{"compound": "BN", "space_group": "F-43m", "system": "Si-on-B substitution complexed with a B-site vacancy, charge +1, spin 3/2, about Cs symmetry, nucleus: B with 4 N at 1.53 to 1.58 Å, 1.53 Å from the atom with the most spin", "method": "DD-PBE0 on HSE06 geometries", "¹¹B Fermi contact term A_iso [MHz]": -6.31, "¹¹B anisotropic hyperfine constant b (A∥ = a + 2b) [MHz]": 1.13, "C_Q(¹¹B) [MHz]": 0.26, "local spin population from Voronoi analysis [electrons]": -0.003}